Computed values

r2SCAN+rVV10 predicts that substitutional Cl on the S site (ClS) in CuCsS (#63) (1 in 12) has a net spin magnetization integrated over the cell of 1 μ_B and a largest atomic spin magnetic moment of 0.128 μ_B. GGA-PBEsol gives neutral Ag on the Se site (AgSe) in AgAlSe2 (silver aluminum diselenide) (#115) (32-atom cell) (remark: doubtful: the moment doesn't fit the electron count, so bands are partly filled on this k-mesh) a net spin magnetization integrated over the cell of 0.842 μ_B and a largest atomic spin magnetic moment of 0.089 μ_B. BEEF-vdW predicts that a neutral P vacancy (site 1 of 3) in Al4B3P3As4 (R3m) (56-atom cell) (remark: doubtful) has a net spin magnetization integrated over the cell of 1 μ_B. GGA-PBEsol predicts that Mn substituting for B in CuBS2 (I-42d) (1 in 8) has a net spin magnetization integrated over the cell of 4 μ_B and a largest atomic spin magnetic moment of 3.344 μ_B. LAK predicts that substitutional Hg on the Ga site (HgGa) (site 1 of 3) in Ga3InTe3Se (#156) (1 in 12) (remark: doubtful: the moment doesn't fit the electron count, so bands are partly filled on this k-mesh) has a net spin magnetization integrated over the cell of 0.555 μ_B and a largest atomic spin magnetic moment of 0.031 μ_B. GGA-PBEsol predicts that substitutional Pb on the Ga site (PbGa) in GaSr2BaO4F (#140) (1 in 4) has a net spin magnetization integrated over the cell of 1 μ_B and a largest atomic spin magnetic moment of 0.171 μ_B. GGA-PBEsol predicts that substitutional P on the O site (PO) (site 2 of 3) in Li2CsH3O3 (#11) (8.33% P) has a net spin magnetization integrated over the cell of 1 μ_B and a largest atomic spin magnetic moment of 0.113 μ_B. GGA-PBEsol predicts that substitutional Cr on the Zn site (CrZn) in sphalerite zinc telluride (1 in 16) has a net spin magnetization integrated over the cell of 4 μ_B and a largest atomic spin magnetic moment of 3.606 μ_B. GGA-PBEsol predicts that Si substituting for O (next to 1 Zr) in Ruddlesden-Popper Ba2ZrO4 (I4/mmm) (1 in 20) has a net spin magnetization integrated over the cell of 2 μ_B and a largest atomic spin magnetic moment of 0.873 μ_B. r2SCAN+rVV10 predicts that substitutional Ge on the In site (GeIn) (site 2 of 2) in Al3GaIn2As6 (#156) (1 in 8) (remark: doubtful: the moment doesn't fit the electron count, so bands are partly filled on this k-mesh) has a net spin magnetization integrated over the cell of 0.556 μ_B and a largest atomic spin magnetic moment of 0.081 μ_B. r2SCAN meta-GGA gives substitutional Rb on the Ba site (RbBa) in Ba2HoNbO6 (barium holmium niobate) (#225) (1 in 8) a net spin magnetization integrated over the cell of 17 μ_B and a largest atomic spin magnetic moment of 3.994 μ_B. mTASK predicts that substitutional Ge on the Sb site (GeSb) in La3SbO3 (#2) (1 in 4) (remark: doubtful) has a net spin magnetization integrated over the cell of 0.333 μ_B and a largest atomic spin magnetic moment of 0.071 μ_B. AM05 gives substitutional Mn on the Fe site (MnFe) (4-fold site) in NiFe4CuO8 (#12) (25% Mn) (remark: doubtful: the moment doesn't fit the electron count, so bands are partly filled on this k-mesh) a net spin magnetization integrated over the cell of 12.35 μ_B and a largest atomic spin magnetic moment of 3.719 μ_B. GGA-PBEsol predicts that substitutional As on the Se site (AsSe) in ordered Mg0.5Cd0.5Se (#115) (1 in 16) has a net spin magnetization integrated over the cell of 0.998 μ_B and a largest atomic spin magnetic moment of 0.261 μ_B. r2SCAN meta-GGA gives B substituting for Zn in Ba2ZnO3 (C2/c) (1 in 4) a net spin magnetization integrated over the cell of 0.997 μ_B and a largest atomic spin magnetic moment of 0.073 μ_B. TASK gives substitutional Be on the Si site (BeSi) (site 4 of 8) in 24R-silicon carbide (12.5% Be) (remark: doubtful) a net spin magnetization integrated over the cell of 0.494 μ_B and a largest atomic spin magnetic moment of 0.154 μ_B. GGA-PBEsol predicts that Ag substituting for Al (site 1 of 2) in rhombohedral Al4C3 (R-3m) (1 in 16) (remark: doubtful: the moment doesn't fit the electron count, so bands are partly filled on this k-mesh) has a net spin magnetization integrated over the cell of 0.623 μ_B and a largest atomic spin magnetic moment of 0.113 μ_B. GGA-PBEsol predicts that substitutional Ge on the W site (GeW) in scheelite-type barium tungstate (12.5% Ge) has a net spin magnetization integrated over the cell of 2 μ_B and a largest atomic spin magnetic moment of 0.382 μ_B. GAM predicts that substitutional Au on the Mg site (Au_Mg) in Mg2V2O7 (magnesium pyrovanadate) (#15) (1 in 8) has a net spin magnetization integrated over the cell of 0.999 μ_B and a largest atomic spin magnetic moment of 0.453 μ_B. TASK predicts that substitutional Hg on the Al site (HgAl) (site 2 of 2) in CaAl2O4 (monocalcium aluminate) (#11) (1 in 16) has a net spin magnetization integrated over the cell of 1 μ_B and a largest atomic spin magnetic moment of 0.240 μ_B. BEEF-vdW gives substitutional Sn on the Bi site (SnBi) in double perovskite NiMnBi2O6 (#14) (1 in 8) (remark: doubtful: the moment doesn't fit the electron count, so bands are partly filled on this k-mesh) a net spin magnetization integrated over the cell of 20.62 μ_B and a largest atomic spin magnetic moment of 3.497 μ_B. r2SCAN+D3(BJ)-ATM predicts that the neutral I vacancy (VI) (site 1 of 2) in Tl2SrBaI6 (#146) (30-atom cell) has a net spin magnetization integrated over the cell of 1 μ_B and a largest atomic spin magnetic moment of 0.180 μ_B. TM predicts that neutral Se on the Cu site (SeCu) (next to 1 Cu, 2 S, 2 Se and 2 Zr) in ZrCu2SSeTe (#2) (24-atom cell) (remark: doubtful: the moment doesn't fit the electron count, so bands are partly filled on this k-mesh) has a net spin magnetization integrated over the cell of 0.751 μ_B and a largest atomic spin magnetic moment of 0.190 μ_B. r2SCAN+rVV10 predicts that a neutral Ga-on-Ni antisite in AgNi2GaF8 (Cmmm) (24-atom cell) has a net spin magnetization integrated over the cell of 5.094 μ_B and a largest atomic spin magnetic moment of 1.690 μ_B. r2SCAN meta-GGA predicts that In substituting for Po in Cs2PoBr6 (Fm-3m) (1 in 4) (remark: doubtful) has a net spin magnetization integrated over the cell of 0.962 μ_B. PBEsol+SOC predicts that substitutional Mn on the B site (MnB) in cubic boron arsenide (#216) (1 in 27) has a net spin magnetization integrated over the cell of 3.998 μ_B, a largest atomic spin magnetic moment of 3.300 μ_B and a largest magnitude of the atomic orbital moment μ_L of 0.024 μ_B. r2SCAN+rVV10 predicts that Fe substituting for Os in OsClBr3 (Cc) (1 in 6) has a net spin magnetization integrated over the cell of 16 μ_B and a largest atomic spin magnetic moment of 3.840 μ_B. AM05 gives the neutral Cd vacancy (VCd) (site 1 of 2) in Zn5Cd2MgO8 (#6) (32-atom cell) a net spin magnetization integrated over the cell of 1.936 μ_B and a largest atomic spin magnetic moment of 0.465 μ_B. r2SCAN meta-GGA gives substitutional Cs on the Ba site (CsBa) (site 2 of 2) in TaCoBa4O8 (#65) (1 in 12) a net spin magnetization integrated over the cell of 11 μ_B and a largest atomic spin magnetic moment of 3.011 μ_B. r2SCAN meta-GGA predicts that substitutional F on the O site (F_O) (site 1 of 4) in VHfSi2O7 (#5) (1 in 21) has a net spin magnetization integrated over the cell of 8 μ_B and a largest atomic spin magnetic moment of 2.403 μ_B. GGA-PBEsol gives substitutional Mo on the Bi site (MoBi) (6-fold site) in BiNbO4 (bismuth niobate) (#2) (1 in 4) a net spin magnetization integrated over the cell of 3 μ_B and a largest atomic spin magnetic moment of 1.554 μ_B. TPSS gives the neutral Sn vacancy (VSn) (site 1 of 2) in ordered Sn0.75Ge0.25O2 (#21) (36-atom cell) a net spin magnetization integrated over the cell of 4 μ_B and a largest atomic spin magnetic moment of 0.623 μ_B.